A Zn atom (bonded to 5 O; 2.40 Å from the defect) at an O vacancy holding two H (charge +2; as one H on metal and a hydroxyl; the missing O was bonded to 1 In and 2 Ga; nearest metals Ga at 1.9 Å, Ga at 2.1 Å, In at 2.3 Å, Zn at 2.9 Å and Zn at 3.1 Å) in amorphous InGaZnO4 was studied in r2SCAN (remark: such values missed their lab check; a learned potential made the glass; includes a lasting rearrangement of the glass), where its ⁶⁷Zn quadrupolar coupling constant C_Q equals -17.1 MHz and its ηQ equals 0.25.